First-principles data

When a (11-20)-oriented PbCdSSe surface in R3m, No. 160 (film thickness 8.1 Å) is calculated with HSE06@PBE, the calculated smallest valence-to-conduction band gap at the same k-point is 2.476 eV.